Calculated properties

SCAN+rVV10 gives the monoclinic ordered Mg$_{0.5}$Hg$_{0.5}$S (010) surface (Cm) (slab thickness = 10.3 Å) (remark: doubtful: it includes the strain energy of another functional's geometry) a surface energy of 0.54 J/m2. LDA predicts that the rhombohedral Ni$_{2}$Co$_{3}$ (10-11) surface (R-3m) (slab thickness = 4.2 Å) (remark: doubtful: it includes the strain energy of another functional's geometry) has a surface energy of 3.36 J/m2. PET-OMAD-S (machine-learned potential) predicts that the (001) surface of Tl2CdGeSe4 (I-42m) (13.4 Å film) has a surface energy of 0.69 J/m2. r2SCAN gives the (100) surface of W2Co3Pt4 (C2/m) (12.1 Å film) (remark: doubtful: it includes the strain energy of another functional's geometry) a surface energy of 2.86 J/m2. BEEF-vdW gives the antifluorite dimagnesium carbide (111) surface (slab thickness = 12.5 Å) a surface energy of 0.94 J/m2. LDA predicts that the hexagonal SnCo$_{3}$Nb$_{2}$ (10-10) surface (P6$_{3}$/mmc) (slab thickness = 8.6 Å) (remark: doubtful: it includes the strain energy of another functional's geometry) has a surface energy of 3.01 J/m2. PET-OMat-S (machine-learned potential) gives the tetragonal ordered Zr$_{2}$Ge$_{0.5}$Si$_{0.5}$ (101) surface (P4/mcc) (slab thickness = 4.1 Å) a surface energy of 1.78 J/m2. HSE06 gives the monoclinic InAu$_{5}$ (110) surface (P2/m) (slab thickness = 5.7 Å) (remark: doubtful: it includes the strain energy of another functional's geometry) a surface energy of 0.72 J/m2. HISS gives the orthorhombic ordered Sc$_{0.5}$In$_{0.5}$N (010) surface (Pmc2$_{1}$) (slab thickness = 12.2 Å) (remark: doubtful: it includes the strain energy of another functional's geometry) a surface energy of 1.50 J/m2. r2SCAN gives the tetragonal SnAu$_{2}$ (100) surface (I4/mmm) (slab thickness = 13.0 Å) a surface energy of 0.71 J/m2. r2SCAN+D3(BJ)-ATM+SOC gives the tetragonal MoW$_{4}$Nb$_{3}$ (110) surface (P4mm) (slab thickness = 9.0 Å) (remark: doubtful: it includes the strain energy of another functional's geometry) a surface energy of 3.22 J/m2. r2SCAN+SOC predicts that the tetragonal Ir$_{3}$Si (101) surface (I4/mcm) (slab thickness = 6.6 Å) (remark: doubtful: it includes the strain energy of another functional's geometry) has a surface energy of 2.36 J/m2. r2SCAN predicts that the tetragonal Ag$_{5}$MgSr (100) surface (I-4m2) (slab thickness = 7.2 Å) has a surface energy of 0.92 J/m2. HSE06 gives the (110) surface of AgSn4Se5 (I4/m) (6.5 Å film) (remark: doubtful: it includes the strain energy of another functional's geometry) a surface energy of 0.24 J/m2. LDA predicts that the (10-11) surface of Nb7Rh6 (R-3m) (13.3 Å film) (remark: doubtful: it includes the strain energy of another functional's geometry) has a surface energy of 2.98 J/m2. r2SCAN gives the tetragonal Ir$_{3}$VTi$_{4}$ (100) surface (I4/mmm) (slab thickness = 10.8 Å) a surface energy of 2.18 J/m2. r2SCAN predicts that the trigonal CuNiSb$_{2}$ (10-10) surface (P-3m1) (slab thickness = 10.5 Å) has a surface energy of 0.73 J/m2. PBEsol gives the monoclinic IrCaB (110) surface (C2/m) (slab thickness = 10.9 Å) a surface energy of 1.26 J/m2. PET-OMat-S (machine-learned potential) gives the (11-20) surface of ScHfN2 (R-3m) (4.8 Å film) a surface energy of 2.85 J/m2. r2SCAN+D3(BJ) gives the AlB2-type yttrium diboride (10-11) surface (slab thickness = 11.4 Å) a surface energy of 2.10 J/m2. r2SCAN+D3(BJ)-ATM predicts that the rhombohedral Sn$_{3}$P$_{4}$ (11-20) surface (R-3m) (slab thickness = 6.1 Å) has a surface energy of 0.65 J/m2. PET-OMat-S (machine-learned potential) predicts that the tetragonal Ru$_{2}$CaAs$_{2}$ (100) surface (I4/mmm) (slab thickness = 8.3 Å) has a surface energy of 1.35 J/m2. SevenNet-l3i5 (machine-learned potential) gives the MoPt2-type Pt$_{2}$W (010) surface (slab thickness = 7.9 Å) a surface energy of 2.35 J/m2. r2SCAN predicts that the orthorhombic AuYMg$_{2}$ (110) surface (Cmcm) (slab thickness = 12.1 Å) has a surface energy of 1.15 J/m2.